{"compound": "amorphous phase of InGaZnO4 (270 K/ps quench)", "system": "O atom (of those within 4 Å) whose 1s level changes most at an O vacancy (charge +2)", "method": "LAK with a full core hole on r²SCAN geometries", "remark": "such values missed their lab check; a learned potential made the glass; some sites aren't minima in HSE06; some sites include a lasting rearrangement of the glass", "O K-edge XAS centroid (528–548 eV, 1 eV broadening, calibrated to the measured ZnO peak), averaged over the 4 sites bonded to 2 In and 1 Ga [eV]": 538.40, "O K-edge XAS centroid (528–548 eV, 1 eV broadening, calibrated to the measured ZnO peak), averaged over the 3 sites bonded to 2 In and 2 Zn [eV]": 538.36, "O K-edge XAS centroid (528–548 eV, 1 eV broadening, calibrated to the measured ZnO peak), averaged over the 6 sites bonded to 1 In and 2 Ga [eV]": 538.44, "O K-edge XAS centroid (528–548 eV, 1 eV broadening, calibrated to the measured ZnO peak, averaged over the 5 O sites bonded to 1 In, 1 Ga and 2 Zn) [eV]": 538.43, "mean shift of the O K-edge absorption onset relative to the same atom in the defect-free structure (34 sites) [eV]": -0.15, "shift in the O K-edge onset energy relative to the same atom in the defect-free structure, lowest value among 34 sites [eV]": -1.46}
{"compound": "In-Zn-O in the amorphous phase (In:Zn at. ratio 1:1)", "system": "O atom (of those within 4 Å) whose 1s level changes most at an O vacancy (charge +2)", "method": "r²SCAN with a full core hole", "remark": "such values missed their lab check; a learned potential made the glass; some sites aren't minima in HSE06; some sites include a lasting rearrangement of the glass", "O K-edge XAS centroid (528–548 eV, 1 eV broadening, calibrated to the measured ZnO peak), averaged over the 9 sites bonded to 2 In and 2 Zn [eV]": 538.28, "center of gravity of the O K-edge absorption from 528 to 548 eV (mean of the 4 sites coordinated to 3 In, 1 eV broadening, energy scale calibrated to the measured ZnO peak) [eV]": 538.21, "O K-edge XAS centroid (528–548 eV, 1 eV broadening, calibrated to the measured ZnO peak), averaged over the 8 sites bonded to 3 In and 1 Zn [eV]": 538.15, "O K-edge XAS centroid (528–548 eV, 1 eV broadening, calibrated to the measured ZnO peak), averaged over the 6 sites bonded to 1 In and 3 Zn [eV]": 538.58, "mean shift of the O K-edge absorption onset relative to the same atom in the defect-free structure (32 sites) [eV]": -0.19, "shift in the O K-edge onset energy relative to the same atom in the defect-free structure, lowest value among 32 sites [eV]": -1.15}
{"compound": "Ga-Zn-O in the amorphous phase (Ga:Zn at. ratio 5:1)", "system": "O atom (of those within 4 Å) whose 1s level changes most at an O vacancy (charge +2)", "method": "r²SCAN with a full core hole", "remark": "such values missed their lab check; a learned potential made the glass; some sites include a lasting rearrangement of the glass", "center of gravity of the O K-edge absorption from 528 to 548 eV (mean of the 20 sites coordinated to 3 Ga, 1 eV broadening, energy scale calibrated to the measured ZnO peak) [eV]": 538.65, "O K-edge XAS centroid (528–548 eV, 1 eV broadening, calibrated to the measured ZnO peak), averaged over the 5 sites bonded to 3 Ga and 1 Zn [eV]": 538.67, "mean shift of the O K-edge absorption onset relative to the same atom in the defect-free structure (35 sites) [eV]": 0.04, "shift in the O K-edge onset energy relative to the same atom in the defect-free structure, lowest value among 35 sites [eV]": -1.40, "highest value over 35 sites of the oxygen K-edge X-ray absorption onset shift, referenced to the same atom without the defect [eV]": 1.15, "1σ width of the distribution of O K-edge absorption onset shifts over 35 sites [eV]": 0.56}
{"compound": "amorphous Ga2O3", "system": "hydroxyl's O at interstitial H (charge +1)", "method": "r²SCAN with half a core hole", "remark": "such values missed their lab check; a learned potential made the glass; some sites include a lasting rearrangement of the glass", "O K-edge XAS centroid (528–548 eV, 1 eV broadening, calibrated to the measured ZnO peak, averaged over 31 sites) [eV]": 540.54, "lowest O K-edge XAS centroid among 31 sites (528–548 eV window, 1 eV broadening, aligned to the experimental peak of ZnO) [eV]": 540.04, "highest O K-edge XAS centroid among 31 sites (528–548 eV window, 1 eV broadening, aligned to the experimental peak of ZnO) [eV]": 540.90, "1σ width of the distribution of O K-edge spectral centroids over 31 absorbing sites [eV]": 0.23, "center of gravity of the O K-edge absorption from 528 to 548 eV (mean of the 26 sites coordinated to 2 Ga, 1 eV broadening, energy scale calibrated to the measured ZnO peak) [eV]": 540.54, "center of gravity of the O K-edge absorption from 528 to 548 eV (mean of the 5 sites coordinated to 3 Ga, 1 eV broadening, energy scale calibrated to the measured ZnO peak) [eV]": 540.50}
{"compound": "In-Ga-O in the amorphous phase (In:Ga at. ratio 3:1)", "system": "O atom (of those within 4 Å) whose 1s level changes most at an O vacancy (charge 0)", "method": "r²SCAN with half a core hole", "remark": "such values missed their lab check; a learned potential made the glass; some sites may ionize in a larger cell; some sites aren't minima in HSE06; some sites include a lasting rearrangement of the glass", "highest O K-edge XAS centroid among 28 sites (528–548 eV window, 1 eV broadening, aligned to the experimental peak of ZnO) [eV]": 539.35, "1σ width of the distribution of O K-edge spectral centroids over 28 absorbing sites [eV]": 0.44, "O K-edge XAS centroid (528–548 eV, 1 eV broadening, calibrated to the measured ZnO peak), averaged over the 10 sites bonded to 2 In and 1 Ga [eV]": 538.50, "O K-edge XAS centroid (528–548 eV, 1 eV broadening, calibrated to the measured ZnO peak), averaged over the 3 sites bonded to 2 In and 2 Ga [eV]": 538.70, "O K-edge XAS centroid (528–548 eV, 1 eV broadening, calibrated to the measured ZnO peak), averaged over the 3 sites bonded to 3 In and 1 Ga [eV]": 538.21}